Compound  Space group  Case  Method  Remark  Result
m-ZrO2  -  Si_Zr–Hf_Zr complex, charge -1, spin 1/2, about C1 symmetry, nucleus: O with 3 Zr at 2.08 to 2.14 Å, 2.84 Å from the atom with the most spin  HSE  -  ¹⁷O A-tensor eigenvalue of smallest magnitude -34.9 MHz; ¹⁷O principal hyperfine coupling constant (middle by magnitude) -35.0 MHz; principal component of A(¹⁷O) with the largest absolute value -46.4 MHz; core spin-polarisation contribution to A_iso(¹⁷O) 2.32 MHz
gas-phase oxidative addition Ir(EtCp)(CO) + H2O → IrH(EtCp)(OH)(CO)  -  -  PBE0-D3(BJ)//ωB97X-D3(BJ)  the same calculation in ωB97M-V missed its lab check on activation energies; strong spin-orbit coupling is left out  TS enthalpy relative to isolated reactants (triplet surface, T = 298 K) 116.5 kJ/mol
trigonal Al3Ni2  #164  iron diffusion via vacancies, Al sublattice, paired with V_Al, rich limits at the elemental references or the onset of spontaneous vacancy formation, other compounds not considered  optB86b-vdW on r2SCAN geometries  the same calculation in r2SCAN missed its lab check; diffusion in real samples may be far faster  diffusion activation energy at the equilibrium vacancy concentration under Ni-rich conditions 2.76 eV; diffusion activation energy at the equilibrium vacancy concentration under Al-rich conditions 3.79 eV
cubic ordered Ga0.75Al0.25P  #215  point defect Ir_Al, ordered alloy  DD-RSH-CAM  a lower state may be missing; a charge may not be stable  no-phonon line energy for electron trapping by the defect in charge state +1 1.28 eV; Franck–Condon shift for electron capture at charge +1 0.23 eV; mean phonon energy E_ph for capture of an electron by the +1 charge state 28 meV; lower bound to the Huang-Rhys S factor for electron capture at a centre in charge state +1 8.3; classical barrier height E_b for radiationless electron capture at defect charge +1 1.19 eV; luminescence band maximum for radiative capture of an electron by the defect with charge +1 1.05 eV
MoF6 adsorbed on bare bixbyite-structured In2O3(111)  -  coverage 0.56 per nm², reacted: split into MoOF5 (with O from the surface, on In) and F (on In), 1 Mo-F bond opened  rev-vdW-DF2//r2SCAN+rVV10  not checked against measurements; other products may be lower  reactive adsorption energy from the gas (negative if exothermic) -3.16 eV
(0001) face of wurtzite-structure ZnO after hydroxylation, carrying 5.6 OH bridges per nm²  -  O atom (in C2H7O3Sn; bonded to C and Sn) of the adsorbed product of the step O-Sn(OMe)3* + H2O → O-Sn(OH)(OMe)2* + MeOH (earlier: Sn(OMe)4 monomer binds at O-H and loses OMe as MeOH), adsorbed at an areal density of 0.92/nm²  r2SCAN+rVV10  the slab has an unscreened polarization field; the product may have lower forms  O-C bond distance 1.40 Å; O-Sn bond distance 2.04 Å; height relative to the topmost heavy atom of the surface before adsorption 1.8 Å
bare AlN(10-10)  -  band of the C-H stretch of CH3 bonded to N (the 6th highest in wavenumber of 6 such; one mode per cell) at the reacting site after the step Hf(NMe2)4 → Hf(NMe2)3* + NMe2*, 0.9 nm² cell  rev-vdW-DF2  the product may have lower forms  average length of the bonds undergoing the stretching vibration 1.148 Å
gaseous AlMe2(NC4H8)  -  name: dimethyl(pyrrolidino)aluminium  r2SCAN-D4//ωB97X-D3(BJ)  not checked against measurements; the ion is at best metastable  adiabatic electron affinity E_ea -0.03 eV; vertical photodetachment energy of the anion 0.61 eV
reactant complex of the gas-phase abstraction Ni(dmap)2 + CH3 → Ni(CH3N(CH3)CH2CH(CH2)O)(dmap) + CH4  -  doublet; dmap: 1-dimethylamino-2-propoxide  ωB97M-V//ωB97X-D3(BJ)  not checked against measurements  enthalpy at 298 K with respect to the infinitely separated reactants -11.0 kJ/mol
(101)-oriented α-cristobalite SiO2 with 4.9 single surface silanol groups per square nanometer  -  etch step (*NH)SiF(CH3)2 + HF(g) + NH3(g) → *NH2 + NH3(g) + SiF2(CH3)2(g) (HF breaking the last Si-N back bond, with NH3 as the proton's relay), 1.63 nm² slab model  transition-state theory on r2SCAN+rVV10  this method missed its lab check on barriers; a higher saddle may lie on the way; a proton is already shared or passed in the adsorbed state; the products lie above the transition state  log10 of the elementary-step rate constant in s⁻¹ from the adsorbed state at T = 25 °C 2.9; log10 of the elementary-step rate constant in s⁻¹ from the adsorbed state at T = 250 °C 7.6; log10 of the elementary-step rate constant in s⁻¹ from the adsorbed state at T = 600 °C 10.1
ZnTe (F-43m) with I on 1.56% of the Te sites (2.8×10²⁰ cm⁻³)  -  periodic array of neutral dopants, at the undoped r2SCAN+rVV10 lattice  r²SCAN  not checked against measurements  (E_F − E_CBM)_SOC − (E_F − E_CBM)_noSOC for the rigid-band pristine host with the same number of electrons -0.003 eV
amorphous phase of In-Ga-Zn-O with 3:2:1 cation stoichiometry  -  Zn atom (bonded to 5 O at 1.92 to 2.37 Å), pristine structure from quench run 8  r²SCAN  such values missed their lab check; a learned potential made the glass  zinc-67 quadrupolar coupling C_Q 13.9 MHz; η (EFG) 0.69
cubic HfN  #225  randomly distributed Cu_Hf substitutional defects, 24% of Hf sites, equivalent to 12.0 per 100 total lattice sites, no thermal vibrations, isotropic average  r2SCAN + Kubo-Greenwood on PBEsol geometries  the cells have too few levels near the Fermi level for a sure extrapolation; the lattice partly rebuilt itself on relaxing; not fully relaxed  electrical resistivity in the T → 0 limit 220 uOhm cm; concentration-normalised residual resistivity of the defects 18 μΩ cm per % of sites
elementary step H2* → 2H* on Mo(110) in the presence of 4.5 N(CH3)2* per nm²  -  lateral cell area: 1.12 nm²  harmonic transition-state theory on optB88-vdW//rev-vdW-DF2  the same calculation in rev-vdW-DF2 missed its lab check on clean surfaces' barriers; the layer rearranges into a higher form than its reference, and a lower one may exist; any barrier to entering the layer is left out; no saddle, as the path falls straight to the products  log10 of the reactive sticking coefficient at 300 °C, neglecting site blocking by the layer -1.4
amorphous indium zinc oxide with an atomic In:Zn ratio of 2:1  -  O atom (bonded to 2 In and 2 Zn; 2.05 Å from the defect) at interstitial H (charge -1; as a hydroxyl; nearest metals Zn at 2.3 Å, Zn at 2.4 Å, Zn at 2.7 Å, In at 2.7 Å and In at 3.0 Å)  LAK on r2SCAN geometries  such values missed their lab check; a learned potential made the glass; it may ionize in a larger cell; metals trap two of the electrons, and in HSE06 such forms are almost never as stable as charge +1; the sign means little, as η is near 1  ¹⁷O QCC (C_Q) -1.86 MHz
ZrN  Fm-3m  in tension along [221], other stresses relaxed  GGA-PBEsol  -  σ_true at 1% tensile strain 3.35 GPa; σ_true at 2.5% tensile strain 8.31 GPa; σ_true at 5% tensile strain 16.2 GPa; σ_true at 7.5% tensile strain 23.7 GPa; σ_true at 10% tensile strain 30.8 GPa; σ_true at 12.5% tensile strain 37.1 GPa
In interstitial near the amorphous Al2O3/amorphous InGaZn4O7 interface  -  4.7 Å into the amorphous InGaZn4O7 from interface 2, bonded to 5 O at charge +3  HSE  one site in one model; shallow levels aren't counted; includes a wider rearrangement of the stack; the defect moves or rebonds away from this site  q for E_VBM ≤ E_F ≤ E_CBM in a-InGaZn4O7 3 e
hexagonal WC  #187  structure type WC, uniaxial strain ⊥ (0001), laterally clamped  r²SCAN  past the first instability in r2SCAN  lowest vibrational frequency of a small supercell strained 15% in tension (rigid translations removed, imaginary shown as negative) -7.87 THz; lowest vibrational frequency of a small supercell strained 18% in tension (rigid translations removed, imaginary shown as negative) -11.52 THz; lowest vibrational frequency of a small supercell strained 21% in tension (rigid translations removed, imaginary shown as negative) -13.31 THz
abstraction reaction OH + Nb(N(CH3)2)5 → Nb(CH3NCH2)(N(CH3)2)4 + H2O (gas phase)  -  -  r2SCAN-D4//ωB97X-D3(BJ)  the same calculation in ωB97M-V missed its lab check on transition metals' reaction enthalpies  Δ_rH(298 K) -141.8 kJ/mol
Al2O3 on Al0.25Ga0.75N(0001)  -  Al atom (bonded to 3 N at 1.87 to 1.93 Å; 1.9 Å from the defect's centre; 3.5 Å into the Al0.25Ga0.75N from the interface at the Ga face (0001) of Al0.25Ga0.75N) at an N vacancy (charge 0; spin moment 1 μB; 4.0 Å into the Al0.25Ga0.75N from the interface at the Ga face (0001) of Al0.25Ga0.75N) in a stack  r2SCAN ΔSCF on HSE06 geometries  atoms' shifts narrowly missed their lab check; one small model of the interface; the glass has partly ordered; the mean of any spin-split line; includes a move of the unpaired electrons, which photoemission may not show; the frozen core made Al's shifts 12% off in test molecules  ΔBE (Al 2p, same atom, with defect minus without) 0.00 eV
N_O-F complex near the a-SiO2/a-InGaZnO4 interface  -  a-InGaZnO4 side of interface 1, d = 6.5 Å  HSE  one site in one model; its depth differs with its charge  net spin moment of the cell at charge +1 1 μB; Hirshfeld spin moment of the N atom carrying the most spin, charge state +1 0.61 μB
hydrogen interstitial (H_i) in a-In-Ga-Zn-O with In:Ga:Zn = 2:1:1  -  averaged over samples  HSE06 (relaxed in HSE06) + transition-state theory with r2SCAN prefactors  a learned potential made the glass; the activation energy is too high, to judge by measurements  defect diffusivity at 100 °C in charge state +1, as log10(D in cm²/s) -18.2
interstitial Mo in amorphous CaMgSi2O6  -  charge state q = 0, arithmetic mean over cells  HSE06 on r2SCAN geometries  not checked against measurements; a learned potential made the glass  migration energy barrier to a distance of 10 Å, referenced to the lowest site 3.82 eV
a-InGaZnO4 (6.9 OH/nm²)  -  C atom (in C6H17HfN2O; bonded to 2 H, N and C; C-N 1.49 Å, C-C 1.52 Å) of the adsorbed product of the step O-Hf(NEtMe)3* + H2O → O-Hf(NEtMe)2(OH)* + HNEtMe (earlier: Hf(NEtMe)4 binds at O-H and loses NEtMe as HNEtMe), adsorbed at an areal density of 0.86/nm²  HSE06 ΔSCF on r2SCAN+rVV10 geometries  its lab check passed, but had no case like this; one small patch, and a learned potential made the glass; the surface is metastable, as it has a lower form; the product may have lower forms  C 1s BE (vs. E_vac of the adsorbate-free surface, one-point calibration to experiment) 290.21 eV